First-principles data

Q: What does r2SCAN on r2SCAN+rVV10 geometries give for a vacuum-separated HfO₂ (101) slab containing 6 cation planes and constructed from the tetragonal structure (space group P42/nmc) (indexed on a 3.6 × 3.6 × 5.2 Å cell, with 2 H2O taken up on each face, doped with 2 La for Hf and 1 O vacancy per 45 Å² cell, dopants in the outermost cation layer at the face with the lower vacuum level before doping) (remark: the same calculation in r2SCAN+rVV10 missed its lab check; includes the doped film's leaving its phase; includes a lasting rearrangement of the host; the doped film is only metastable with the dopants in the middle)?
A: The energy change on moving La from the middle of the film to the given site (negative if favorable) is -0.653 eV per La.